hexagonal Co [P63/mmc, No. 194], cleavage along a (0001) plane doped with Ag at Co sites, silver sheet concentration 4.78/nm², equivalent to 1 in every 4 primitive planar cells, neutral supercell, split at an interlayer distance of 1.98 Å
functional: r2SCAN on rescaled PBEsol geometries
remark: not checked against measurements
relaxed work of separation (both faces together): 3.37 J/m²

orthorhombic VHfP [Pnma, No. 62], structure optimized with r2SCAN, axes chosen so that c > a > b
functional: HSE06 + Boltzmann transport with a constant relaxation time
remark: the same calculation in r2SCAN missed its lab check on Hall coefficients for a constant mean free path; a component's sign depends on the scattering that is assumed
ordinary weak-field Hall coefficient at 295 K (negative if electron-like) (field along a): 0.945 ×10⁻¹⁰ m³/C
ordinary weak-field Hall coefficient at 295 K (negative if electron-like) (field along b): -6.55 ×10⁻¹⁰ m³/C
ordinary weak-field Hall coefficient at 295 K (negative if electron-like) (field along c): -6.37 ×10⁻¹⁰ m³/C
ordinary weak-field Hall coefficient at 295 K (negative if electron-like) (averaged over directions): -3.99 ×10⁻¹⁰ m³/C

bixbyite In2O3 [Ia-3, No. 206], P replacing O, total magnetic moment 1 μB for q = +2 and 0 μB for q = +1
functional: HISS
remark: it has rearranged away from the named sites; one charge is never the lowest (negative U); this method missed its lab check
transition level above valence band (+2/+1): 2.03 eV
transition level below conduction band (+2/+1): 1.52 eV

a-InGaZnO (In:Ga:Zn = 3:1:2), In atom (neighbours O at 2.09, 2.09, 2.10 and 2.19 Å; nearest metal In at 2.98 Å; 2.17 Å from the defect) at an O vacancy (charge +1; the missing O was bonded to 3 In and 1 Ga; nearest metals In at 2.0 Å, In at 2.2 Å, In at 2.3 Å, Ga at 2.9 Å and Zn at 3.2 Å)
functional: HSE06 on r2SCAN geometries
remark: a learned potential made the glass; this form is never the stable one in HSE06
net s spin on the atom (in its PAW sphere): 0.039 electrons
net p spin on the atom (in its PAW sphere): 0.042 electrons
net d spin on the atom (in its PAW sphere): 0.015 electrons

TaCp(CO)3 adsorbed on Al-terminated Al3Ta(110)
functional: r2SCAN+rVV10//rev-vdW-DF2
remark: the same calculation in rev-vdW-DF2 missed its lab check
formation energy (against Ta(s), CH4(g), H2O(g) and H2(g)): 10.65 eV

SiO2/Si(001) (model 3), O vacancy (charge 0; 2.7 Å into the amorphous SiO2 from the interface; nearest its centre are Si at 1.2 Å, Si at 1.5 Å and O at 2.1 Å) in a stack
functional: PBEsol on HSE06 geometries
remark: atoms' shifts narrowly missed their lab check; one small model of the interface
initial-state Si 2p binding-energy shift caused by the defect (one atom 1.2 Å from the defect's centre): -0.13 eV
initial-state Si 2p binding-energy shift caused by the defect (one atom 1.5 Å from the defect's centre): -0.18 eV
initial-state O 1s binding-energy shift caused by the defect (one atom 2.1 Å from the defect's centre): 0.05 eV
initial-state O 1s binding-energy shift caused by the defect (one atom 2.4 Å from the defect's centre, the lower in value of 2 sorts there): 0.03 eV
initial-state O 1s binding-energy shift caused by the defect (one atom 2.4 Å from the defect's centre, the higher in value of 2 sorts there): 0.10 eV
initial-state O 1s binding-energy shift caused by the defect (one atom 2.5 Å from the defect's centre): -0.06 eV

splitting of BHN(CH3)2* into co-products N(CH3)2* and BH* on the (110) face of tungsten
functional: rev-vdW-DF2
remark: this method missed its lab check
activation barrier from the adsorbed reactant: 1.25 eV

the gas-phase reaction CH3C(CH2)NC(CH3)NCCH2 → CH3C(CH2)NCCH3 + CH2CN
functional: rev-vdW-DF2//PBE0-D3(BJ)
remark: not checked against measurements
reaction enthalpy at 298 K: 240.9 kJ/mol

Ru on Si's site in a stack of amorphous SiO2 between Ru(0001) electrodes with 1.1 more O per nm², 2.1 Å from the electrode surface plane at interface 1, coordinated by 4 O, 10.5×10¹³ cm⁻²
functional: DFT (PBEsol)
remark: one site in one model; includes another atom's leaving its site; only its sign was checked against measurements
shift of the electron barrier (positive if the effective work function rises): 0.65 eV

4H-SiC [P63mc], Cd on Si's site, on the hexagonal site of Si, net spin 1 μB at charge -1 and 0 μB at charge -2
functional: HSE06 hybrid DFT
mass-weighted displacement ΔQ between the charge states (-1/-2): 0.76 amu^½ Å
largest displacement of an atom between the charge states (-1/-2): 0.05 Å

clean Ru(0001), C atom (in C9H9O3Ru; bonded to 3 C and Ru, and to Ru of the surface) of the adsorbed product of the step Ru(dmbd)(CO)3 → C9H9O3Ru* + H* (Ru(dmbd)(CO)3 dissociates at a C-H bond of one of the diene's methyls; dmbd = 2,3-dimethylbutadiene), surface coverage 0.99 nm⁻²
functional: r2SCAN ΔSCF on r2SCAN+rVV10 geometries
remark: not checked against measurements; the product may have lower forms
core-level C 1s binding-energy shift (relative to C bonded to 3 C and Ru in gaseous Ru(dmbd)(CO)3, after adding the adsorbate-free surface's work function): -0.94 eV
initial-state part of the C 1s shift (relative to C bonded to 3 C and Ru in gaseous Ru(dmbd)(CO)3, after adding the adsorbate-free surface's work function): 1.41 eV
final-state (screening) part of the C 1s shift (relative to C bonded to 3 C and Ru in gaseous Ru(dmbd)(CO)3, after adding the adsorbate-free surface's work function): -2.35 eV

reaction HI* + Cl* → HCl* + I* on Rh(111)
functional: harmonic transition-state theory on rev-vdW-DF2
remark: this method missed its lab check on barriers
log10 of the forward rate constant in s⁻¹ (200 °C, per site at unit coverages): 12.2
log10 of the forward rate constant in s⁻¹ (300 °C, per site at unit coverages): 12.2
log10 of the forward rate constant in s⁻¹ (400 °C, per site at unit coverages): 12.2
log10 of the backward rate constant in s⁻¹ (300 °C, per site at unit coverages): 7.3

BaSnO3 crystallized in a perovskite lattice, I4/mcm film in (001) orientation, strained -1% along both in-plane directions, a ≤ b in the pseudocubic basis
functional: DFT (PBEsol)
remark: the same calculation in r2SCAN+rVV10 missed its lab check; functionals give different space groups; r2SCAN+rVV10 missed a lab check of how strain shifts anatase's soft mode
soft-mode frequency along a: 130 cm-1
soft-mode frequency along b: 130 cm-1
soft-mode frequency along c: 135 cm-1
soft-mode share of the ionic permittivity along a: 0.33
soft-mode share of the ionic permittivity along b: 0.33
soft-mode share of the ionic permittivity along c: 0.26

orthorhombic LuSi [Cmcm, No. 63], Si excess of 0.2 at.%
functional: r2SCAN + transition-state theory with r2SCAN vibrations
remark: this method missed its lab check on diffusion in compounds; a lower path may exist
Arrhenius activation energy at 300 °C of the net-transport (not tracer) diffusivity of Lu (along a): 2.13 eV
log10 of the net-transport (not tracer) diffusivity of Lu in cm²/s at 100 °C (along a): -34.3
log10 of the net-transport (not tracer) diffusivity of Lu in cm²/s at 300 °C (along a): -24.3
log10 of the net-transport (not tracer) diffusivity of Lu in cm²/s at 400 °C (along a): -21.5
prefactor of the net-transport (not tracer) diffusivity of Lu (along a): 3e-06 cm²/s
activation volume of the net-transport (not tracer) diffusivity of Lu (along a): 1.18 atomic volumes

polar orthorhombic HfO2 (space group 29) with cation-site Sr at 3.12% and compensating O vacancies on 1.56% of the O sublattice, uniform switching with polar-spacer interchange, (111) film, ε_biax = -3%, one quasirandom Hf31SrO63 cell
functional: r2SCAN+rVV10
remark: not checked against measurements
switching barrier: 51.4 meV per formula unit
energy of the reversed state relative to the start, with the dopants left in place: 40.9 meV per formula unit
spontaneous polarization (half the charge switched along c): 53.3 μC/cm²
spontaneous polarization (normal to the film): 32.1 μC/cm²

B2H6 on Si(100)-(2×1) where every dimer carries one OH on one atom and one H on the other, the OH always on the same side of the row, molecularly adsorbed at 0.85 per nm²
functional: RPBE-D3//r2SCAN+rVV10
remark: not checked against measurements
adsorption energy (negative if bound): -0.23 eV

an O vacancy in amorphous In-Ga oxide (In:Ga = 1:2), 180-atom sample no. 5
functional: DD-PBE0 + transition-state theory with r2SCAN prefactors
remark: a learned potential made the glass; not checked against measurements; the highest saddle's energy is only estimated
log10 of the defect's diffusivity in cm²/s (at 100 °C, Fermi level at the conduction band minimum, with trapping at charge 0): -24.0
log10 of the defect's diffusivity in cm²/s (at 200 °C, Fermi level at the conduction band minimum, with trapping at charge 0): -19.3
log10 of the defect's diffusivity in cm²/s (at 300 °C, Fermi level at the conduction band minimum, with trapping at charge 0): -16.2
log10 of the defect's diffusivity in cm²/s (at 400 °C, Fermi level at the conduction band minimum, with trapping at charge 0): -14.0

rutile cell of 8 TiO2 formula units with 1 Ti replaced with Pb and 1 O atom removed, lowest-energy ordering found, stress-free Cm structure, ideal rutile setting with a ≤ b, clamped single-domain response at 0 K
functional: DFT-LDA
remark: the same calculation in r2SCAN+rVV10 missed its lab check; the rutile cell is partly reconstructed; the cell is polar, so this may be a frozen ferroelectric's response; undoped rutile TiO2 comes out much too soft
permittivity between fields of ±1 MV/cm (along c): 60.2
polarization induced by 1 MV/cm (along c, in the stiffer sense): 5.10 μC/cm²
energy density stored at 1 MV/cm (along c, in the stiffer sense): 2.50 J/cm³
polarization induced by 1 MV/cm (along c, in the softer sense): 5.39 μC/cm²
energy density stored at 1 MV/cm (along c, in the softer sense): 2.69 J/cm³

clean (110) surface of RuAl, C atom (bonded to 3 H and C; one of 2 alike) of intact adsorbed AlMe2(OiPr), surface coverage 1.00 nm⁻²
functional: RPBE ΔSCF on r2SCAN+rVV10 geometries
remark: its lab check passed, but had no case like this; at best metastable, as a reacted form is lower
core-level C 1s binding energy (from the Fermi level, calibrated to one measured line): 284.63 eV

AA-stacked bilayer 1T-SnS2, stacking notation starts at the bottom, capitals mark anions
functional: DFT-LDA
remark: not checked against measurements
valence band maximum relative to the vacuum above: -6.824 eV
conduction band minimum relative to the vacuum above: -5.433 eV

Cl2 on the bare (110) surface of rutile TiO2, molecularly adsorbed at 0.87 per nm²
functional: r2SCAN+rVV10
deformation energy of the surface: 0.04 eV
deformation energy of the adsorbate: 0.00 eV
interaction energy of the deformed adsorbate and surface: -0.62 eV
nonlocal dispersion term of the adsorption energy: -0.26 eV
zero-point energy change on adsorption: 0.02 eV
highest harmonic wavenumber of the adsorbate: 543 cm-1

gaseous SeCl(NCO), name: chloro(isocyanato)selenium
functional: CCSD(T)//ωB97X-D3(BJ)
remark: not checked against measurements
vertical ionization energy: 9.19 eV
adiabatic ionization energy: 9.04 eV
vertical electron affinity: 0.66 eV
adiabatic electron affinity: 2.28 eV
anion vertical detachment energy: 3.85 eV

hydroxylated (-111)-oriented monoclinic HfO2 surface with 2.3 × 10¹⁴ terminal and 2.3 × 10¹⁴ bridging OH per cm², band of the antisymmetric deformation of CH3 bonded to C (2 modes per cell) at the reacting site after the step O-H* + ZnEt2 → O-ZnEt* + C2H6, 1.3 nm² per periodic cell
functional: r2SCAN+rVV10
remark: such values missed their lab check in r2SCAN+rVV10; the product may have lower forms
harmonic wavenumber (intensity-weighted mean): 1496 cm-1
harmonic wavenumber with D in place of H: 1077 cm-1

amorphous organosilicate dielectric (SiCOH) containing one -CH3 group per silicon atom (simulated as Si22C22O33H66), one He atom, diffusion bottleneck in one simulation cell, ring of 14 Si + 14 O, center 1.59 Å from the nearest unperturbed host atom, closest contact d(He–H) = 2.17 Å
functional: transition-state theory on r2SCAN+rVV10
remark: not checked against measurements; the glass is a bond-switching model; uncertain by an order of magnitude or more; a real film may be far more permeable
log10 of the permeability in mol/(m s Pa) (that cell's, dilute gas, 25 °C): -17.3
log10 of the permeability in mol/(m s Pa) (that cell's, dilute gas, 200 °C): -15.7
log10 of the permeability in mol/(m s Pa) (that cell's, dilute gas, 400 °C): -14.8